First-principles data

| crystal | space group | case | method | result |
|---|---|---|---|---|
| Pb2ZnS3 | No. 139 | - | MACE-MPA-0 (machine-learned potential) | lowest optical phonon at the zone centre (negative if imaginary) -135.8 cm⁻¹ |
| CdZnS2 | No. 115 | - | r2SCAN+D3(BJ)-ATM | lowest optical phonon at the zone centre (negative if imaginary) 69.02 cm⁻¹ |
| NiTi2 | No. 225 | using the NiCu2 cell parameters | DFT (PBE) | lowest optical phonon at the zone centre (negative if imaginary) 296.9 cm⁻¹ |
| Zn2SeTe | No. 156 | at 4 gigapascals | PW91 | lowest optical phonon at the zone centre (negative if imaginary) 36.80 cm⁻¹ |
| CdZnSeTe | No. 160 | ε_biax = -3.6% in the (10-10) plane, all other strains zero | DFT (PBE) | lowest optical phonon at the zone centre (negative if imaginary) 31.79 cm⁻¹ |
| LiAg2Al | No. 123 | +1% biaxial strain parallel to (001) | MACE-MPA-0 (machine-learned potential) | lowest optical phonon at the zone centre (negative if imaginary) 77.85 cm⁻¹ |
| hexagonal-diamond Ge | P63/mmc | +2.4% biaxial strain in the (0001) plane | SevenNet-l3i5 (machine-learned potential) | lowest optical phonon at the zone centre (negative if imaginary) 66.93 cm⁻¹ |
| Sr2TiSnO6 | No. 123 | at 6 gigapascals | PET-OMAD-S (machine-learned potential) | lowest optical phonon at the zone centre (negative if imaginary) -147.2 cm⁻¹ |
| TaHfN | No. 129 | - | DFT (PBE) | lowest optical phonon at the zone centre (negative if imaginary) 80.28 cm⁻¹ |
| Ba2ZrTiO6 | No. 99 | - | DFT-LDA | lowest optical phonon at the zone centre (negative if imaginary) -260.9 cm⁻¹; mean electronic relative permittivity 5.710; long-wavelength refractive index (mean over directions) 2.389 |
| LaAlSi | No. 109 | +2% biaxial strain parallel to (001) | PBEsol+D3(BJ) | lowest optical phonon at the zone centre (negative if imaginary) 114.1 cm⁻¹ |
| C15 ScAl2 | - | +4.5% biaxial strain parallel to (001) | r2SCAN meta-GGA | lowest optical phonon at the zone centre (negative if imaginary) 148.9 cm⁻¹ |